Computed values

Compound & Symmetry & Case & experiment & Functional & Remark & Result \\
\hline
orthorhombic Ge$_{2}$SiC & #31 & - & - & PET-OMat-S (machine-learned potential) & - & cell volume per atom 15.6 Å³ per atom \\
(010) TiO$_{2}$-II surface & - & thickness t = 11.0 Å & TiO2 (rutile, P42/mnm): mean surface energy = 2.2 J/m² (surface enthalpy) & Buckingham (force field) & - & specific surface energy 1.85 J m-2 \\
orthorhombic HfGeO$_{4}$ & #65 & germanium-site silicon, site fraction 1/4 & - & PBE & - & calculated largest energy gap near the Fermi level 1.556 eV; calculated E$_{gap}$ (HOMO-LUMO) 1.556 eV \\
(11-20) rhombohedral Cd$_{3}$Zn$_{2}$S$_{3}$Se$_{2}$ surface & #160 & thickness t = 4.0 Å & - & AM05 & - & electron affinity χ 3.42 eV \\
trigonal SnC & #156 & carbon-site nitrogen (site 1 of 5), N doping level: 20% & - & PBE & doubtful & total spin magnetic moment of the cell 0.134 μB; largest on-site spin moment 0.034 μB \\
Na2ZnHfO4 & C2/m & - & - & r2SCAN & - & shortest interatomic distance d$_{min}$ 2.091 Å \\
Cs2LiCl3 & Cmcm & - & - & PBE & - & ΔH$_{f}$ -1.93 eV atom⁻¹ \\
(001) monoclinic WIrO$_{4}$ surface & #14 & thickness t = 10.4 Å & - & LDA & - & work function 5.32 eV \\
monoclinic Zn$_{3}$S$_{2}$Se & #4 & sulfur-site arsenic (site 1 of 2), site fraction 1/8 & - & PBEsol & - & cell parameter a 5.417 Å; unit cell dimension b 5.427 Å; c-axis lattice parameter 8.782 Å; doped-site bond distance d$_{avg}$, averaged over the 4 nearest neighbours 2.393 Å; ΔV/V (per-atom volumes) 1.073 % \\
Ag5AuIn2 & C222 & - & - & PET-OMat-S (machine-learned potential) & - & ΔH$_{f}$ -0.08 eV atom⁻¹ \\
tetragonal Nb$_{2}$Cr$_{2}$CN & #99 & - & - & PBEsol & - & second-order elastic constant C$_{33}$ 523.4 GPa; second-order elastic constant C$_{44}$ 126.3 GPa; ν (Hill average) 0.261; isotropic aggregate V$_{P}$ 8.169 km/s; shear sound speed (polycrystalline) 4.649 km/s; Debye temperature derived from elastic moduli 689.6 K \\
trigonal NbMo$_{2}$ & #164 & niobium-site tantalum, Ta doping level: 11.1% & - & r2SCAN & - & average DOS within approximately ±0.4 eV of the Fermi level 0.526 states/eV per atom \\
rhombohedral NiAu & #166 & - & - & PBE & - & cell parameter a 2.811 Å; c-axis lattice parameter 12.87 Å \\
rhombohedral Ga$_{4}$AlAs$_{5}$ & #160 & neutral gallium vacancy (site 3 of 4), 30 atoms per supercell & - & optB88-vdW & doubtful & total spin magnetic moment of the cell 0.239 μB; largest on-site spin moment 0.043 μB \\
ilmenite ZnSnO$_{3}$ & - & zinc-site copper, Cu doping level: 25% & - & PBE & - & cell parameter a 5.375 Å; c-axis lattice parameter 14.26 Å; doped-site bond distance d$_{avg}$, averaged over the 3 nearest neighbours 2.068 Å; ΔV/V (per-atom volumes) -0.324 % \\
hexagonal LiCu$_{2}$Sn & #194 & - & - & PET-MAD-S 1.6 (machine-learned potential) & - & ΔH$_{f}$ -0.19 eV atom⁻¹ \\
Al3AsPSb & C2221 & - & - & PBEsol & - & bulk modulus K 69 GPa \\
CrGeTe2 & P-3m1 & - & - & PBE & - & cell volume per atom 25.5 Å³ per atom \\
(100) orthorhombic IrNiGe$_{2}$ surface & #31 & thickness t = 5.4 Å & - & SevenNet-l3i5 (machine-learned potential) & - & specific surface energy 1.19 J m-2 \\
(001) orthorhombic CaBi$_{2}$ surface & #63 & thickness t = 11.3 Å & - & PBEsol & - & specific surface energy 0.64 J m-2 \\
ScGe2SbS5 & P3m1 & - & - & HSE06 & - & calculated min. direct gap 1.197 eV \\
tetragonal AlCu & #123 & neutral aluminum vacancy, biaxial ε$_{∥}$ = +1.5% on (001), 32 atoms/cell & - & PBE & - & average DOS within approximately ±0.4 eV of the Fermi level 0.276 states/eV per atom \\
(100) monoclinic AuBiTe$_{4}$ surface & #10 & thickness t = 11.7 Å & - & PBEsol & - & calculated band gap 0.00 eV \\
Sn$_{3}$GeS$_{5}$Se$_{3}$ & - & sheet & - & PBEsol & - & calculated band gap 0.62 eV \\
(11-20) trigonal GeSi$_{2}$ surface & #156 & hydrogen-terminated film, 3.9 Å thick & - & PBEsol & - & electron affinity χ 2.89 eV \\
(100) orthorhombic HfSnO$_{4}$ surface & #65 & thickness t = 6.7 Å & - & PBE & - & electron affinity χ 5.85 eV \\
tetragonal CdTeMoO$_{6}$ & #113 & sheet, 1 ML & - & optB88-vdW & doubtful & hole effective mass (harmonic mean over directions) 2.493 m0 \\
monoclinic Li$_{12}$Cl$_{9}$I$_{2}$Br & #12 & - & - & LAK & - & hole effective mass (harmonic mean over directions) 0.729 m0 \\
tetragonal In$_{2}$AlAs$_{3}$ & #119 & neutral aluminum self-interstitial, vs. pure elements, 30 atoms/cell & - & r2SCAN & - & E$_{f}$ 3.44 eV \\
(11-20) hexagonal CoCu surface & #187 & thickness t = 8.6 Å & - & PBEsol & - & specific surface energy 2.35 J m-2 \\
rhombohedral InGaZnO$_{4}$ & #160 & - & - & SevenNet-l3i5+D3(BJ) (machine-learned potential) & - & cell volume per atom 11.9 Å³ per atom \\
rhombohedral Ta$_{6}$NbC$_{7}$ & #166 & - & - & SevenNet-0 (machine-learned potential) & - & VRH shear modulus G 128.3 GPa; Hill-averaged Young's modulus 338.3 GPa; second-order elastic constant C$_{11}$ 472.2 GPa; second-order elastic constant C$_{12}$ 208.6 GPa; second-order elastic constant C$_{13}$ 251.8 GPa; second-order elastic constant C$_{33}$ 426.7 GPa \\